First-principles data

MnNd₂BaS₅ in No. 140, at 300 K by r2SCAN meta-GGA → κ_L 1.3 W m-1 K-1, lattice thermal conductivity κ_pure of isotopically pure material 1.3 W m-1 K-1, polycrystalline lattice thermal conductivity (100 nm grain size) 1.0 W m-1 K-1, lattice component of thermal diffusivity 0.78 mm²/s, volumetric heat capacity at constant volume 1.62 MJ/(m³ K), anharmonic phonon line width in % of frequency (heat-capacity-weighted average) 3.9
MgCa₂SbAs in No. 36 by r2SCAN and r2SCAN+rVV10 (remark: signs depend on the cell's orientation) → ionic Pockels tensor component r33^ion -1.25 pm/V, ionic Pockels tensor component r42^ion 0.09 pm/V, ionic Pockels tensor component r51^ion -0.19 pm/V, ionic Pockels tensor component r23^ion -0.09 pm/V, ionic Pockels tensor component r13^ion 0.22 pm/V
montroydite (mercury monoxide) in No. 62, at 300 K by r2SCAN+rVV10 → v_median of heat carriers along the axis of largest κ 2.1 km/s, median relaxation time of heat-carrying phonons along the highest-κ direction 3.9 ps
diyttrium trichloride in No. 12, at 600 K by r2SCAN+rVV10 → phonon frequency at 50% of cumulative κ_lat (grain size 100 nm) 69 cm-1, phonon frequency at 90% of cumulative κ_lat (grain size 100 nm) 129 cm-1
RuScSbO₆ in No. 102, at 600 K by r2SCAN meta-GGA → phonon frequency at 50% of cumulative κ_lat (grain size 100 nm) 106 cm-1, phonon frequency at 90% of cumulative κ_lat (grain size 100 nm) 274 cm-1
Nb₅N₆ in No. 193 by r2SCAN meta-GGA → ħω_p,a 2.6 eV, ħω_p,c 3.2 eV
AgRuP₂O₈ in No. 12, at 600 K by r2SCAN meta-GGA → v_median of heat carriers along the axis of largest κ 2.5 km/s, median relaxation time of heat-carrying phonons along the highest-κ direction 0.60 ps
Ba₂GdC₂O₆F₃ in No. 60, at 600 K by r2SCAN meta-GGA → upper cut-off frequency enclosing 50% of the integrated spectral thermal conductivity κ(ω) 38 cm-1, upper cut-off frequency enclosing 90% of the integrated spectral thermal conductivity κ(ω) 100 cm-1
CuYOTe in No. 129 by r2SCAN meta-GGA → Te c-axis RMS displacement at 298 K 0.102 Å, rms thermal displacement of Te atoms normal to the c axis at 298 K 0.106 Å
YScSi2O7 in C2 by r2SCAN meta-GGA (remark: signs depend on the cell's orientation) → second-harmonic generation coefficient d14 0.72 pm/V, second-harmonic generation coefficient d22 0.48 pm/V, second-harmonic generation coefficient d23 -0.42 pm/V, second-harmonic generation coefficient d16 0.25 pm/V
V₂ZrCaO₈ in No. 119 by r2SCAN meta-GGA → Ca c-axis RMS displacement at 298 K 0.072 Å, rms thermal displacement of Ca atoms normal to the c axis at 298 K 0.076 Å, Zr c-axis RMS displacement at 298 K 0.060 Å, rms thermal displacement of Zr atoms normal to the c axis at 298 K 0.071 Å, V c-axis RMS displacement at 298 K 0.059 Å, rms thermal displacement of V atoms normal to the c axis at 298 K 0.070 Å
hafnium fluoride in No. 84, at 600 K by r2SCAN meta-GGA → phonon frequency at 50% of cumulative κ_lat (grain size 100 nm) 69 cm-1, phonon frequency at 90% of cumulative κ_lat (grain size 100 nm) 148 cm-1